Computed values

Task: estimate the Eliashberg theory (on r2SCAN's linear response, with PBEsol's spin-orbit correction) result for Ca₂AuIn (space group Fm3̄m, no. 225) (spin-orbit: if heavy).
Answer: T_c from the isotropic Eliashberg equations using r2SCAN with any SOC correction applied 1.0 K, T_c (anisotropic Eliashberg, r2SCAN, any SOC correction included) 1.1 K, electron-phonon coupling strength from r²SCAN with any correction for spin-orbit interaction 0.62, logarithmic average phonon frequency ω_log in r2SCAN, including any spin-orbit correction 5.2 meV, Sommerfeld coefficient γ (r2SCAN, SOC-corrected where applicable) 8.11 mJ/(mol K²) and clean-limit λ_L (r2SCAN, SOC-corrected where applicable) 41 nm

Task: estimate the isotropic Eliashberg theory in r2SCAN result for Y₄ZrN₅ (space group I4/m, no. 87).
Answer: T_c from the isotropic Eliashberg equations using r2SCAN with any SOC correction applied 0.2 K

Q: What does isotropic Eliashberg theory in r2SCAN give for ZrGa (space group I4₁/amd, no. 141)?
A: The T_c from the isotropic Eliashberg equations using r2SCAN with any SOC correction applied is 0.0 K.

Task: estimate the isotropic Eliashberg theory in r2SCAN result for α-La₃Al₁₁.
Answer: T_c from the isotropic Eliashberg equations using r2SCAN with any SOC correction applied 0.0 K

Q: What does Eliashberg theory (on r2SCAN's linear response, with PBEsol's spin-orbit correction) give for CaNi2Sn (space group P63/mmc) (spin-orbit: if heavy)?
A: The T_c from the isotropic Eliashberg equations using r2SCAN with any SOC correction applied is 0.0 K, the T_c (anisotropic Eliashberg, r2SCAN, any SOC correction included) is 0.0 K, the electron-phonon coupling strength is 0.27, the Allen–Dynes logarithmic average frequency is 12.2 meV, the Sommerfeld coefficient γ (r2SCAN, SOC-corrected where applicable) is 6.60 mJ/(mol K²) and the r2SCAN λ⟨ω²⟩ with spin-orbit correction where applied is 59 meV².

Q: What does isotropic Eliashberg theory in r2SCAN give for Sc₃SeS₂ (space group P6₃/mmc, no. 194) (spin-orbit: if heavy)?
A: The T_c from the isotropic Eliashberg equations using r2SCAN with any SOC correction applied is 3.8 K.

Task: estimate the isotropic Eliashberg theory in r2SCAN result for CrB-type SrSi.
Answer: T_c from the isotropic Eliashberg equations using r2SCAN with any SOC correction applied 0.0 K

Task: estimate the isotropic Eliashberg theory in r2SCAN result for Sc₃AsS₂ (space group Immm, no. 71).
Answer: T_c from the isotropic Eliashberg equations using r2SCAN with any SOC correction applied 0.6 K

Q: What does isotropic Eliashberg theory in r2SCAN give for Al₃Ge (space group Pm3̄m, no. 221)?
A: The T_c from the isotropic Eliashberg equations using r2SCAN with any SOC correction applied is 7.9 K.

Q: What does isotropic Eliashberg theory in r2SCAN give for Ba₇Pd₅ (space group C2/m, no. 12)?
A: The T_c from the isotropic Eliashberg equations using r2SCAN with any SOC correction applied is 0.0 K.

Q: What does isotropic Eliashberg theory in r2SCAN give for Y₂ZrPd₃Al₃ (space group Amm2, no. 38)?
A: The T_c from the isotropic Eliashberg equations using r2SCAN with any SOC correction applied is 1.8 K.

Task: estimate the isotropic Eliashberg theory in r2SCAN result for Nd₃Mg₄In₄ (space group Immm, no. 71).
Answer: T_c from the isotropic Eliashberg equations using r2SCAN with any SOC correction applied 0.0 K

Task: estimate the isotropic Eliashberg theory in r2SCAN result for YIn7 (space group Fm-3m).
Answer: T_c from the isotropic Eliashberg equations using r2SCAN with any SOC correction applied 3.1 K

Task: estimate the isotropic Eliashberg theory in r2SCAN result for V₂C (space group P3̄m1, no. 164).
Answer: T_c from the isotropic Eliashberg equations using r2SCAN with any SOC correction applied 0.0 K

Task: estimate the isotropic Eliashberg theory in r2SCAN result for SrMg₂Zn₃ (space group P6/mmm, no. 191) (spin-orbit: if heavy).
Answer: T_c from the isotropic Eliashberg equations using r2SCAN with any SOC correction applied 1.8 K

Task: estimate the isotropic Eliashberg theory in r2SCAN result for La₅Zn₂O₂ (space group Ima2, no. 46).
Answer: T_c from the isotropic Eliashberg equations using r2SCAN with any SOC correction applied 0.7 K